Simulation summary

crystal & case & theory & remark & result \\
\hline
O vacancy decorated with 2 H atoms near the amorphous Al2O3/amorphous InGa3Zn2O8 interface & 0.3 Å into the amorphous InGa3Zn2O8 from interface 1 & HISS & one site in one model; not checked against measurements & binding energy of 2 H relative to free atoms (positive = bound), in charge state +1 before and after 3.02 eV; binding energy of 2 H relative to free atoms (positive = bound), in charge state 0 before and after 3.81 eV; energy released on binding 2 free H atoms, for EF = E_CBM of amorphous InGa3Zn2O8 4.12 eV \\
an O vacancy with added 2 H near the interface of amorphous HfO2 on amorphous InGa3Zn2O8 & 0.2 Å into the amorphous HfO2 from interface 1 & HISS & one site in one model; includes a wider rearrangement of the stack; a lower structure may be missing; not checked against measurements & binding energy of 2 H relative to free atoms (positive = bound), in charge state +2 before and after 4.19 eV \\
O vacancy decorated with 2 H atoms near the amorphous HfO2/amorphous In2O3 interface & 1.0 Å into the amorphous HfO2 from interface 1 & r2SCAN & one site in one model; a lower structure may be missing; the passivant doesn't stay bonded at the defect; not checked against measurements & energy released on binding 2 free H atoms, for EF = E_VBM of amorphous In2O3 8.73 eV; E_bind(2 H) referenced to free atoms, positive for binding, at EF = midgap of a-In2O3 7.60 eV; energy released on binding 2 free H atoms, for EF = E_CBM of amorphous In2O3 6.48 eV \\
an O vacancy with added 2 H near the interface of amorphous SiO2 on amorphous InGaZnO4 (model 2) & 0.5 Å into the amorphous InGaZnO4 from interface 2 & r2SCAN & one site in one model; the defect moves or rebonds away from this site; a lower structure may be missing; the passivant doesn't stay bonded at the defect; a nearby site is lower; a lower state of another sort isn't counted; includes a wider rearrangement of the stack; an unsure charge correction; not checked against measurements & energy released on binding 2 free H atoms, for EF = E_VBM of amorphous InGaZnO4 7.81 eV; E_bind(2 H) referenced to free atoms, positive for binding, at EF = midgap of a-InGaZnO4 6.30 eV; energy released on binding 2 free H atoms, for EF = E_CBM of amorphous InGaZnO4 4.79 eV \\
O vacancy decorated with 2 H atoms near the amorphous HfO2/amorphous InGaZn4O7 interface & 1.8 Å into the amorphous HfO2 from interface 1 & HISS & one site in one model; the defect moves or rebonds away from this site; a lower structure may be missing; the passivant doesn't stay bonded at the defect; not checked against measurements & energy released on binding 2 free H atoms, for EF = E_VBM of amorphous InGaZn4O7 11.31 eV; E_bind(2 H) referenced to free atoms, positive for binding, at EF = midgap of a-InGaZn4O7 7.91 eV; energy released on binding 2 free H atoms, for EF = E_CBM of amorphous InGaZn4O7 4.52 eV \\
Si vacancy with added 2 H near the interface of SiO2 on the polar faces of 4H-SiC & 3.2 Å into the 4H-SiC from interface 1, the Si face, (0001), of 4H-SiC against SiO2 & r2SCAN & one site in one model; not checked against measurements & binding energy of 2 H relative to free atoms (positive = bound), in charge state -1 before and after 8.26 eV; binding energy of 2 H relative to free atoms (positive = bound), in charge state -2 before and after 8.30 eV; binding energy (positive if bound) relative to 2 free H atoms (Fermi level at mid-gap of 4H-SiC) 8.26 eV; binding energy (positive if bound) relative to 2 free H atoms (Fermi level at the CBM of 4H-SiC) 8.09 eV \\
O vacancy with 2 added H atoms near the amorphous Al2O3/bixbyite In2O3(001) interface & 7.3 Å into the bixbyite In2O3 from interface 1 & HSE06 & one site in one model; not checked against measurements & binding energy of 2 H relative to free atoms (positive = bound), in charge state +2 before and after 4.91 eV; binding energy (positive if bound) relative to 2 free H atoms (Fermi level at the CBM of bixbyite In2O3) 4.91 eV \\
O vacancy with added 2 H near the interface of HfO2/SiO2 on Si0.75Ge0.25(001) strained to Si & 0.1 Å into the amorphous SiO2 from interface 1, the upper (001) face of Si0.75Ge0.25 against SiO2 & HSE06 & one site in one model; not checked against measurements & binding energy of 2 H relative to free atoms (positive = bound), in charge state 0 before and after 4.64 eV; binding energy (positive if bound) relative to 2 free H atoms (Fermi level at the VBM of Si0.75Ge0.25) 4.64 eV; binding energy (positive if bound) relative to 2 free H atoms (Fermi level at mid-gap of Si0.75Ge0.25) 4.64 eV; binding energy (positive if bound) relative to 2 free H atoms (Fermi level at the CBM of Si0.75Ge0.25) 4.64 eV \\
regular Si-Si bond with added 2 H near the interface of Si4O5N2 on Si(001) & 1.0 Å into the Si from interface 1 & r2SCAN & one site in one model; not checked against measurements & binding energy of 2 H relative to free atoms (positive = bound), in charge state +2 before and after 5.84 eV; binding energy of 2 H relative to free atoms (positive = bound), in charge state 0 before and after 4.73 eV; binding energy (positive if bound) relative to 2 free H atoms (Fermi level at the VBM of Si) 4.73 eV; binding energy (positive if bound) relative to 2 free H atoms (Fermi level at mid-gap of Si) 4.73 eV; binding energy (positive if bound) relative to 2 free H atoms (Fermi level at the CBM of Si) 4.73 eV \\
O vacancy decorated with 2 H atoms near the amorphous HfO2/amorphous In3GaZn2O8 interface & 2.9 Å into the amorphous In3GaZn2O8 from interface 1 & HSE06 & one site in one model; includes a wider rearrangement of the stack; a lower structure may be missing; not checked against measurements & binding energy of 2 H relative to free atoms (positive = bound), in charge state +2 before and after 5.04 eV; energy released on binding 2 free H atoms, for EF = E_CBM of amorphous In3GaZn2O8 5.04 eV \\
O vacancy with added 2 H near the interface of amorphous Al2O3 on β-Ga2O3(-201) & 1.1 Å into the β-Ga2O3 from interface 1 & HSE06 & one site in one model; the passivant doesn't stay bonded at the defect; includes a wider rearrangement of the stack; not checked against measurements & binding energy (positive if bound) relative to 2 free H atoms (Fermi level at the VBM of β-Ga2O3) 10.97 eV; binding energy (positive if bound) relative to 2 free H atoms (Fermi level at mid-gap of β-Ga2O3) 6.78 eV \\
O vacancy with added 2 H near the interface of amorphous HfO2 on monolayer WSe2 & 2.0 Å into the amorphous HfO2 from interface 1 & HISS & one site in one model; not checked against measurements & binding energy of 2 H relative to free atoms (positive = bound), in charge state +1 before and after 4.52 eV; binding energy of 2 H relative to free atoms (positive = bound), in charge state 0 before and after 6.46 eV \\
Si vacancy with added 2 H near the interface of Si3N4 on Si(001) & 3.8 Å into the Si from interface 1 & HISS & one site in one model; the defect moves or rebonds away from this site; includes a wider rearrangement of the stack; the carrier is trapped on other atoms nearby; not checked against measurements & binding energy of 2 H relative to free atoms (positive = bound), in charge state -1 before and after 5.60 eV \\
O vacancy decorated with 2 H atoms near the amorphous Al2O3/amorphous InGaZn4O7 interface & 0.2 Å into the amorphous InGaZn4O7 from interface 2 & HISS & one site in one model; a lower structure may be missing; the passivant doesn't stay bonded at the defect; includes a wider rearrangement of the stack; not checked against measurements & energy released on binding 2 free H atoms, for EF = E_VBM of amorphous InGaZn4O7 11.53 eV; E_bind(2 H) referenced to free atoms, positive for binding, at EF = midgap of a-InGaZn4O7 8.14 eV \\
regular As-As bond with added 2 H near the interface of Al2O3 on As-terminated In0.5Ga0.5As(001) & 1.2 Å into the In0.5Ga0.5As from interface 1, the upper As-terminated (001) face of In0.5Ga0.5As against Al2O3 & HSE06 & one site in one model; not checked against measurements & binding energy of 2 H relative to free atoms (positive = bound), in charge state +1 before and after 4.37 eV; binding energy of 2 H relative to free atoms (positive = bound), in charge state 0 before and after 4.26 eV; binding energy (positive if bound) relative to 2 free H atoms (Fermi level at the CBM of In0.5Ga0.5As) 4.26 eV \\
Si vacancy with added 2 H near the interface of SiO2 on Si(001) (model 3) & 3.4 Å into the Si from interface 1 & r2SCAN & one site in one model; a nearby site is lower; a lower state of another sort isn't counted; includes a wider rearrangement of the stack; not checked against measurements & binding energy of 2 H relative to free atoms (positive = bound), in charge state 0 before and after 6.00 eV; binding energy (positive if bound) relative to 2 free H atoms (Fermi level at the VBM of Si) 6.00 eV; binding energy (positive if bound) relative to 2 free H atoms (Fermi level at mid-gap of Si) 6.00 eV \\